Crystal & Symmetry & Theory & Result \\
\hline
CdZnGe2As4 & I-4 & r²SCAN & cell volume per atom 23.9 Å3/atom \\
LuWN2(010) surface & Pnma, no. 62 & r2SCAN+rVV10 & electron work function 3.64 eV \\